| crystal | symmetry | case | method | remark | substitution energy E_sub [eV] |
|---|---|---|---|---|---|
| orthorhombic ZnSiN2 | Pna21 | Ta substituting for Zn, 1 in 8 | SevenNet-0 (machine-learned potential) | - | 2.75 |
| NbMo2SiC4 | P3m1 | Ge substitutional on C (GeC) (next to 3 Nb and 1 Si), 1-in-16 replacement | r²SCAN | - | 2.27 |
| In6P3As2Sb | P1 | Ge substitutional on As (GeAs), 1-in-6 replacement | r²SCAN | - | 1.46 |
| AgHg2BSe4 | I-4 | Sb substitutional on Hg (SbHg) (site 1 of 2), 1-in-8 replacement | r²SCAN | doubtful | 1.44 |
| zircon-type lutetium orthovanadate | I41/amd | Yb substitutional on Lu (Yb_Lu), 1-in-6 replacement | r2SCAN+rVV10 | doubtful: it includes the strain energy of another functional's geometry | 1.31 |
| ordered MoSe1.25Te0.75 | P1 | I substitutional on Te (ITe) (site 1 of 3), 1-in-6 replacement | HSE06+D3(BJ) | doubtful: it includes the strain energy of another functional's geometry | 0.89 |
| Hg2PoTe | P4/mmm | Ag substitutional on Po (AgPo), 1-in-8 replacement | N12 | doubtful: it includes the strain energy of another functional's geometry | 0.43 |
| TiPdZn2 | F-43m | Cu substituting for Pd, 1 in 8 | MACE-MPA-0 (machine-learned potential) | - | 0.87 |
| eulytite (bismuth orthosilicate) | - | Au substitutional on Bi (AuBi), 1-in-8 replacement | PBEsol | - | 5.02 |
| TaSn3S4Se4 | P2/m | Te substituting for S (next to 2 Sn and 1 Ta), 1 in 8 | HSE06+D3(BJ) | - | 1.02 |
| In2TeSe | R-3m | Cl substituting for Se, 1 in 7 | PET-OMat-S (machine-learned potential) | - | -0.63 |
| 1T-platinum ditelluride | - | Ge substitutional on Pt (GePt), 1-in-9 replacement | HSE06 | - | 1.59 |